First-principles data

We ran r2SCAN meta-GGA on the calcium titanium tungsten oxide Ca₂TiWO₆ (No. 14) and found that its density is 5.87 g/cm³, its energy above competing phases is 84 meV/atom, its cohesive energy is 6.40 eV/atom and its states at Fermi level is 0.26 per eV per atom. We ran a search for surface states (r2SCAN+rVV10) on the silver zinc indium telluride AgZn₂InTe₄ (No. 121) (remark: may differ on a face or cut of like energy) and found that its calculated reach of empty surface states into the gap is 0.00 eV, its calculated reach of filled surface states into the gap is 0.05 eV and its calculated part of the gap that surface states fill is 0.05 eV. When NaTbP₂S₆ (No. 2) is calculated with r2SCAN meta-GGA, the depth of the self-trapped hole's level is 0.50 eV and the hole self-trapping energy is 0.19 eV. We ran r2SCAN meta-GGA on the (101) face of gold germanide Au₂Ge (No. 60) (remark: perhaps lowered by a distortion) and found that its surface energy is 0.49 J/m². We ran r2SCAN meta-GGA on the Y-Rh-In compound YRh₃In₂ (No. 164) and found that its elongation of the equilibrium shape is 1, its flatness of the equilibrium shape is 1.018, its mean surface energy of the equilibrium shape is 1.33 J/m², its formation energy of a 5 nm particle is -0.524 eV per atom and its sphericity of the equilibrium shape is 0.91. When the (110) face of yttrium zirconium nitride YZr₄N₄ (No. 87) is calculated with r2SCAN+rVV10, the surface energy is 2.16 J/m². We ran the study of a defect in HSE06 (with r2SCAN+rVV10's lattice and size correction) on a hydrogen interstitial (Hᵢ) in aurous cyanide (No. 183) and found that its defect's deepest level by HSE06, from the nearer band edge is 0.25 eV, its interstitial hydrogen's donor level below the conduction-band bottom, by HSE06 is 0.25 eV and its formation energy of interstitial H⁺ at the valence-band top, from H2 gas, by HSE06 is 0.76 eV. When the strontium iridium phosphide SrIrP (No. 198) is calculated with r2SCAN meta-GGA, the shear modulus is 35 GPa and the Young's modulus is 96 GPa.